formula  space group  theory  remark  result
Sc2ZrIn  I-4m2  MACE-MPA-0 (machine-learned potential)  -  elastic stiffness coefficient c44 56.35 GPa; polycrystalline Poisson's ratio ν (Hill average) 0.258; polycrystalline longitudinal sound velocity 4.800 km/s; transverse wave speed cT in a polycrystalline solid 2.741 km/s; θD from elastic constants 319.7 K
Fe5Pt2PdNi2  P4mm  PET-OMat-S (machine-learned potential)  -  elastic stiffness coefficient c44 130.0 GPa; polycrystalline Poisson's ratio ν (Hill average) 0.251
Cd3Hg2S4Se  I-4m2  PET-MAD-S 1.6+D3(BJ) (machine-learned potential)  -  elastic stiffness coefficient c44 20.63 GPa; polycrystalline Poisson's ratio ν (Hill average) 0.394; polycrystalline longitudinal sound velocity 3.542 km/s; transverse wave speed cT in a polycrystalline solid 1.479 km/s; θD from elastic constants 168.2 K
MnFe5  P6/mmm  PET-OMat-S (machine-learned potential)  -  elastic stiffness coefficient c44 64.79 GPa; highest Γ-point phonon frequency of the simulation cell 294.1 1/cm; polycrystalline Poisson's ratio ν (Hill average) 0.141; polycrystalline longitudinal sound velocity 4.873 km/s; transverse wave speed cT in a polycrystalline solid 3.150 km/s; θD from elastic constants 466.0 K
SrLaPd2As2  P-3m1  SevenNet-0 (machine-learned potential)  -  elastic stiffness coefficient c44 19.04 GPa; polycrystalline Poisson's ratio ν (Hill average) 0.361; polycrystalline longitudinal sound velocity 3.746 km/s; transverse wave speed cT in a polycrystalline solid 1.745 km/s; θD from elastic constants 204.5 K
MoFe4  I4/m  EAM (force field)  -  elastic stiffness coefficient c44 112.4 GPa; polycrystalline Poisson's ratio ν (Hill average) 0.304; polycrystalline longitudinal sound velocity 5.878 km/s; transverse wave speed cT in a polycrystalline solid 3.121 km/s; θD from elastic constants 448.5 K
FrLuS2  R-3m  r2SCAN  -  elastic stiffness coefficient c44 26.48 GPa; polycrystalline Poisson's ratio ν (Hill average) 0.241; polycrystalline longitudinal sound velocity 3.593 km/s; transverse wave speed cT in a polycrystalline solid 2.100 km/s; θD from elastic constants 226.6 K
Pd3V2S8  P-3m1  PET-MAD-S 1.6+D3(BJ) (machine-learned potential)  doubtful: it relaxed to a cell whose proportions differ from the given one's by over 8%  elastic stiffness coefficient c44 12.00 GPa; polycrystalline Poisson's ratio ν (Hill average) 0.334
La4Te3S  R-3m  PET-OMat-S (machine-learned potential)  -  elastic stiffness coefficient c44 48.07 GPa; polycrystalline Poisson's ratio ν (Hill average) 0.304; polycrystalline longitudinal sound velocity 3.819 km/s; transverse wave speed cT in a polycrystalline solid 2.026 km/s; θD from elastic constants 212.9 K
MgNbCo2  P4/mmm  SevenNet-l3i5 (machine-learned potential)  -  elastic stiffness coefficient c44 45.87 GPa; polycrystalline Poisson's ratio ν (Hill average) 0.408; polycrystalline longitudinal sound velocity 4.620 km/s; transverse wave speed cT in a polycrystalline solid 1.824 km/s; θD from elastic constants 252.3 K
TaNbMo12  R-3  PET-OMat-S (machine-learned potential)  -  elastic stiffness coefficient c44 117.3 GPa; highest Γ-point phonon frequency of the simulation cell 261.9 1/cm; mixing enthalpy with respect to R-3 NbMo6 and R-3 TaMo6 -0.201 meV atom⁻¹; polycrystalline Poisson's ratio ν (Hill average) 0.314; polycrystalline longitudinal sound velocity 5.977 km/s; transverse wave speed cT in a polycrystalline solid 3.111 km/s
Sr6Sb3O2  I4/mmm  MACE-MPA-0 (machine-learned potential)  -  elastic stiffness coefficient c44 21.97 GPa; polycrystalline Poisson's ratio ν (Hill average) 0.221; polycrystalline longitudinal sound velocity 3.880 km/s; transverse wave speed cT in a polycrystalline solid 2.322 km/s; θD from elastic constants 244.1 K